DFT results

reaction Ru(CO)2* → Ru(CO)* + CO* on Ru/Si-terminated CsCl-type RuSi(110) precovered with 8.2 SiCl per nm², slab cell with a surface area of 0.97 nm²; optB88-vdW//rev-vdW-DF2 (remark: the same calculation in rev-vdW-DF2 missed its lab check on clean surfaces' barriers; the layer rearranges into a higher form than its reference, and a lower one may exist; the layer rearranges into a lower form than its reference; the layer has a lower arrangement that the search missed; the barrier may be too high, as the path starts above the reactants' lowest state; the surface itself rearranges; the search may have missed a lower arrangement of the layer; the layer is metastable; no saddle was found on the path); ΔE from the separately adsorbed products to the top of the proposed path: 3.15 eV
the reaction HCOOH* → COOH* + H* on Ru(0001) precovered with 2.9 tmm per nm², 1.02 nm² cell, tmm: trimethylenemethane; RPBE//rev-vdW-DF2 (remark: the barrier may be far too high, as the top wasn't joined to the reactant; no saddle, as the path falls straight to the products); ΔE from the separately adsorbed products to the top of the proposed path: 0.95 eV
decomposition of HI* to H* and I* on the (101̄2) surface of NbSi₂, Si-terminated and precovered with 9.8 Si per nm², slab cell with a surface area of 1.53 nm²; r2SCAN+rVV10//rev-vdW-DF2 (remark: the same calculation in rev-vdW-DF2 missed its lab check on clean surfaces' barriers; no saddle, as the path falls straight to the products; the top lies below the separated reactants or products); ΔE from the separately adsorbed products to the top of the proposed path: 1.81 eV; peak energy of the proposed reaction pathway with respect to the gaseous reactant: -0.43 eV
O₃* → O₂* + O*, Ir(111), 2.5 Me-amd nm⁻² precoverage, 1.61 nm² cell, Me-amd: N,N'-dimethylacetamidinate; optB88-vdW//rev-vdW-DF2 (remark: the same calculation in rev-vdW-DF2 missed its lab check on clean surfaces' barriers; an adsorbed state may be short-lived; no saddle was found on the path); ΔE from the separately adsorbed products to the top of the proposed path: 2.15 eV
reaction TiCl* → Ti* + Cl* on Al-terminated Al₃Ti(110) precovered with 5.7 Al(CH₃) per nm², slab cell with a surface area of 1.4 nm²; r2SCAN+rVV10//rev-vdW-DF2 (remark: the same calculation in rev-vdW-DF2 missed its lab check on clean surfaces' barriers; the layer rearranges into a lower form than its reference; an adsorbed state may be short-lived; the layer has a lower arrangement that the search missed; the search may have missed a lower arrangement of the layer; no saddle, and the path may rise further); ΔE from the separately adsorbed products to the top of the proposed path: 0.67 eV
reaction AlH(CH3)2* → AlH(CH3)* + CH3* on Al-terminated γ-TiAl(110) precovered with 3.7 CH3CH(CH3)O per nm², slab cell with a surface area of 1.37 nm²; r2SCAN+rVV10//rev-vdW-DF2 (remark: the same calculation in rev-vdW-DF2 missed its lab check on clean surfaces' barriers; the layer rearranges into a higher form than its reference, and a lower one may exist; the search may have missed a lower arrangement of the layer; the barrier may be far too high, as the top wasn't joined to the reactant; no saddle, as the path falls straight to the products; the slab's lower magnetic state isn't used; further bonds break past the saddle); ΔE from the separately adsorbed products to the top of the proposed path: 1.50 eV
the reaction SiHCl3* → SiHCl2* + Cl* on Si-terminated tetragonal MoSi2(112) precovered with 19.4 Mo per nm², 1.24 nm² cell; r2SCAN+rVV10//rev-vdW-DF2 (remark: the same calculation in rev-vdW-DF2 missed its lab check on clean surfaces' barriers; the surface itself rearranges; the layer rearranges into a lower form than its reference; a pose with a barely broken bond is lower; an adsorbed state may be short-lived; no saddle was found on the path; further bonds break past the saddle); ΔE from the separately adsorbed products to the top of the proposed path: 3.90 eV
SiH₂I₂* dissociation into SiHI₂* and H* on Si-terminated TaSi₂(101̄2) with 7.9 preadsorbed Br atoms per nm², slab cell with a surface area of 1.53 nm²; optB88-vdW//rev-vdW-DF2 (remark: the same calculation in rev-vdW-DF2 missed its lab check on clean surfaces' barriers; the surface itself rearranges; the layer has a lower arrangement that the search missed; the layer rearranges into a higher form than its reference, and a lower one may exist; may include a further rebuilding of the surface; the barrier may be far too high, as the top wasn't joined to the reactant; no saddle, as the path falls straight to the products); ΔE from the separately adsorbed products to the top of the proposed path: 1.72 eV